Computed values

r2SCAN+rVV10 run on Na2CrF4(010) surface (P21/c, monoclinic), film 9.4 angstroms in thickness finished: maximum local spin moment = 3.254 Bohr magnetons
HSE06 run on NiTeO4(110) surface (Imma, orthorhombic), film 6.4 angstroms in thickness (remark: not the ground state) finished: maximum local spin moment = 1.002 Bohr magnetons
PBEsol run on cubic Sc2O3 (Ia-3, cubic), tantalum at the scandium position (site 1 of 2), 1 out of 16 finished: maximum local spin moment = 0.573 Bohr magnetons
r²SCAN run on K2NiO2, (110)-cut slab, t ≈ 11 Å, outermost Ni atoms replaced with Co finished: maximum local spin moment = 2.438 Bohr magnetons
WC run on Cs2KNiF6 (Fm-3m), (110) surface, 6.3 Å film finished: maximum local spin moment = 0.787 Bohr magnetons
HSE06 run on Rb2ReI6(111) surface (Fm-3m, cubic), film 19.4 angstroms in thickness (remark: not the ground state) finished: maximum local spin moment = 2.420 Bohr magnetons
HSE06 run on HoTlSe2 (R-3m, rhombohedral) finished: maximum local spin moment = 4.006 Bohr magnetons
PBEsol run on RbCuMnTeS (C2221, orthorhombic) (remark: not the ground state) finished: maximum local spin moment = 4.064 Bohr magnetons, formation energy referenced to the I-4m2 phases of RbCuMnTe2 and RbCuMnS2 = 21.18 meV per atom
r²SCAN run on KVS2O8 (R-3, rhombohedral) finished: maximum local spin moment = 1.675 Bohr magnetons
LDA+U run on Ta2VO6 (P-31m), (11-20) surface, 7.7 Å film finished: maximum local spin moment = 2.267 Bohr magnetons
PBEsol run on orthorhombic perovskite YbCrO3 (remark: doubtful; 4f levels left out; 4f moments left out) finished: maximum local spin moment = 2.731 Bohr magnetons; vs experimental value: ordered moment 2.8 μB (orthorhombic perovskite, for Cr, neutron diffraction)
r²SCAN run on U2O2Te (I4/mmm, tetragonal) finished: maximum local spin moment = 2.273 Bohr magnetons
r2SCAN+rVV10 run on Ge2OF4 (Cc, monoclinic), neutral fluorine vacancy defect (site 1 of 4), supercell of 28 atoms (remark: doubtful: the result may have an error that comes from the set-up or the analysis) finished: maximum local spin moment = 0.144 Bohr magnetons
r²SCAN run on Al2AsSb (P3m1, trigonal), neutral antimony vacancy defect (site 1 of 2), supercell of 32 atoms finished: maximum local spin moment = 0.192 Bohr magnetons
HISS run on RhAg2F8(100) surface (C2/m, monoclinic), film 9.6 angstroms in thickness finished: maximum local spin moment = 0.727 Bohr magnetons
PBEsol run on Na2SVO4F3 (P-1, triclinic) finished: maximum local spin moment = 1.609 Bohr magnetons